Sb3Se2Te2(110) slab (C2/m), 12.2 Å film
functional: HISS
work function: 4.26 eV

In5P4Sb (I-4)
functional: DFT (PBEsol)
effective mass of electrons: 0.03 mₑ

cesium potassium oxide (CsKO) (C2/m), (001) face, 6.8 Å film
functional: HSE06 hybrid DFT
calculated smallest valence-to-conduction band gap at the same k-point: 1.700 eV

La2ZrTiO7 (Imma), neutral La-on-Ti antisite, 44-atom cell
functional: DFT (PBEsol)
remark: doubtful: the moment doesn't fit the electron count, so bands are partly filled on this k-mesh
calculated largest gap near EF: 2.994 eV
calculated energy separation between the highest filled and lowest empty states: 0.000 eV

hafnium nickel silicide (HfNi2Si2) (I4/mmm), Na substituting for Hf (Na_Hf), 1 in 5
functional: DFT (PBEsol)
density of states N(E) averaged over approximately EF ± 0.4 eV: 0.568 states/eV per atom

SrZn5 intermetallic (P6/mmm), Al substituting for Zn (Al_Zn) (6-fold site), 1 in 30
functional: r2SCAN meta-GGA
energy of substitution: 0.05 eV

copper zirconium selenide (Cu2ZrSe3) (P21/m)
functional: rev-vdW-DF2
E_form: -0.72 eV per atom

MgPt3Ga3 (R-3), (0001) surface, 11.5 Å film
functional: r2SCAN meta-GGA
remark: doubtful
density of states N(E) averaged over approximately EF ± 0.2 eV: 0.295 states/eV per atom

α-thorium(IV) chloride(100) slab, 9.7 Å film
functional: r²SCAN+D4
surface energy γ: 0.25 J/m^2

BaGa intermetallic (I4/mmm), (100) face, 7.3 Å film
functional: DFT-LDA
remark: doubtful: it includes the strain energy of another functional's geometry
surface energy γ: 0.77 J/m^2

diindium pentatelluride (In2Te5) (C2/m), two-dimensional (2D) nanosheet, 1 layer
functional: r²SCAN+D3(BJ)-ATM
cleaving energy: 0.26 J/m^2

YbCu4In (F-43m), neutral Yb vacancy, 24-atom cell, from the pure elements
functional: PET-OMat-S (machine-learned potential)
E_form: 2.51 eV